Calculated properties

| formula | symmetry | case | theory | remark | result |
|---|---|---|---|---|---|
| wurtzite AlN | P63mc | Be on Al's site next to Y on Al's site, charge -1, atom: Y with 5 N at 2.13 to 2.75 Å, part of the defect | r2SCAN ΔSCF | such values missed their lab check, which had only other elements | ΔE_B(Y 3d) relative to Y_Al (q = 0) -0.61 eV; initial-state component of the Y 3d XPS chemical shift, referenced to yttrium substituting for aluminum in the 0 charge state -0.61 eV; core-hole screening contribution to the Y 3d binding-energy shift with respect to substitutional Y_Al with charge 0 0.00 eV |
| monoclinic HfO2 | P21/c | Al on Hf's site next to Y on Hf's site, charge -2, atom: Y with 7 O at 2.16 to 2.42 Å, part of the defect | PBEsol ΔSCF on r2SCAN geometries | such values missed their lab check, which had only other elements | ΔE_B(Y 3d) relative to Y_Hf (q = -1) 0.04 eV |
| ordered Hf0.5Zr0.5O2 | Pc | tungsten-yttrium pair (W_Hf–Y_Hf), polar orthorhombic phase, Hf and Zr in alternate (001) planes, charge +1, atom: Y with 7 O at 2.15 to 2.40 Å, part of the defect | r2SCAN ΔSCF | such values missed their lab check, which had only other elements | ΔE_B(Y 3d) relative to Y_Hf (q = -1) 0.42 eV; initial-state component of the Y 3d XPS chemical shift, referenced to yttrium substituting for hafnium in the -1 charge state 0.42 eV; core-hole screening contribution to the Y 3d binding-energy shift with respect to substitutional Y_Hf with charge -1 0.00 eV |